harmonic transition-state theory on optB88-vdW//rev-vdW-DF2 gives HCOOH* → HCOO* + H* on Ru(0001) precovered with 4.9 C$_{2}$H$_{5}$/nm² (slab cell with a surface area of 1.02 nm²) (remark: the same calculation in rev-vdW-DF2 missed its lab check on clean surfaces' barriers; the layer has a lower arrangement that the search missed; the search may have missed a lower arrangement of the layer) a log10 of the forward rate constant in s⁻¹ (200 °C) of 11.4, a log10 of the forward rate constant in s⁻¹ (300 °C) of 11.7, a log10 of the forward rate constant in s⁻¹ (400 °C) of 11.9 and a log10 of the backward rate constant in s⁻¹ (300 °C, per site at unit coverages) of 0.5.
harmonic transition-state theory on RPBE//rev-vdW-DF2 predicts that N$_{2}$O* → N$_{2}$* + O* on ethylbenzene-precovered Mo(110) (1.7 molecules/nm²) (1.75 nm² cell, PhEt: ethylbenzene) (remark: it may split as it lands; the layer rearranges into a higher form than its reference, and a lower one may exist; the search may have missed a lower arrangement of the layer; no saddle was found on the path) has a log10 of the forward rate constant in s⁻¹ (200 °C) of 11.2, a log10 of the forward rate constant in s⁻¹ (300 °C) of 11.6 and a log10 of the forward rate constant in s⁻¹ (400 °C) of 11.9.
harmonic transition-state theory on r2SCAN+rVV10//rev-vdW-DF2 predicts that the step in which adsorbed CH$_{3}$ and adsorbed O react to give adsorbed CH$_{2}$ and adsorbed OH on Ir(100) (remark: the same calculation in rev-vdW-DF2 missed its lab check on barriers; a lower minimum lies just before the saddle) has a log10 of the forward rate constant in s⁻¹ (200 °C, per site at unit coverages) of 5.2, a log10 of the forward rate constant in s⁻¹ (300 °C, per site at unit coverages) of 6.5 and a log10 of the forward rate constant in s⁻¹ (400 °C, per site at unit coverages) of 7.5.
harmonic transition-state theory on optB88-vdW//rev-vdW-DF2 predicts that CH$_{2}$CCHC(ads) → CHCCHC(ads) + H(ads) on HfSi(210) (Si termination, b < c < a setting) (remark: the same calculation in rev-vdW-DF2 missed its lab check on barriers) has a log10 of the forward rate constant in s⁻¹ (200 °C) of -0.5, a log10 of the forward rate constant in s⁻¹ (300 °C) of 1.9, a log10 of the forward rate constant in s⁻¹ (400 °C) of 3.6 and a log10 of the backward rate constant in s⁻¹ (300 °C, per site at unit coverages) of 6.9.
harmonic transition-state theory on rev-vdW-DF2 gives the reaction Rh(cod)(Cp)* → Rh(Cp)* + cod* on Rh(111) precovered with 7.6 CO per nm² (1.57 nm² cell, cod: 1,5-cyclooctadiene) (remark: this method missed its lab check on clean surfaces' barriers; the barrier may be too high, as the path starts above the reactants' lowest state; DFT didn't follow the whole path; may be too fast, as any rise to the separated fragments isn't counted) a log10 of the forward rate constant in s⁻¹ (200 °C) of -10.6, a log10 of the forward rate constant in s⁻¹ (300 °C) of -6.5 and a log10 of the forward rate constant in s⁻¹ (400 °C) of -3.6.
harmonic transition-state theory on RPBE//rev-vdW-DF2 gives Al–F scission on Al/Ru-terminated RuAl(110) (*Al(N(CH$_{3}$)$_{2}$)F → *Al(N(CH$_{3}$)$_{2}$) + *F) a log10 of the forward rate constant in s⁻¹ (200 °C) of 6.6, a log10 of the forward rate constant in s⁻¹ (300 °C) of 7.9, a log10 of the forward rate constant in s⁻¹ (400 °C) of 8.8 and a log10 of the backward rate constant in s⁻¹ (300 °C, per site at unit coverages) of 12.8.
harmonic transition-state theory on r2SCAN+rVV10//rev-vdW-DF2 gives AlI* dissociation to Al* + I* on P-precovered (5.5 nm⁻²) Al/Co-terminated CoAl(110) (slab cell with a surface area of 0.91 nm²) (remark: the same calculation in rev-vdW-DF2 missed its lab check on clean surfaces' barriers; the energy of spin polarization is rev-vdW-DF2's; the program warned about an electronic state; the slab's lower magnetic state isn't used) a log10 of the forward rate constant in s⁻¹ (200 °C) of -0.6, a log10 of the forward rate constant in s⁻¹ (300 °C) of 1.6 and a log10 of the forward rate constant in s⁻¹ (400 °C) of 3.2.
harmonic transition-state theory on RPBE//rev-vdW-DF2 gives the reaction HfHF* → HfF* + H* on Hf/N-terminated HfN(100) a log10 of the forward rate constant in s⁻¹ (200 °C) of -0.4, a log10 of the forward rate constant in s⁻¹ (300 °C) of 2.0, a log10 of the forward rate constant in s⁻¹ (400 °C) of 3.7 and a log10 of the backward rate constant in s⁻¹ (300 °C, per site at unit coverages) of 5.5.